Calculated properties

crystal	space group	method	ΔEf [eV per atom]	experiment
ScZrNb	I4mm	PBEsol	0.13	-
Sm2(OH)3F3	Pm	vdW-DF-cx	-2.81	-
ScV2H7	P4/nmm	r2SCAN	-0.36	-
NiPd2Hg	P4/mmm	r2SCAN	-0.07	-
MnHf(BO3)2	R-3	r2SCAN+U	-2.94	-
Li3FeF6	R-3	r2SCAN	-2.94	-
Sr2ZnF6	I4/mmm	PBE	-3.29	-
anti-La2O3-type Mg3N2	-	r2SCANh	-0.79	Mg3N2 (cubic, Ia-3): formation enthalpy = -461 kJ/mol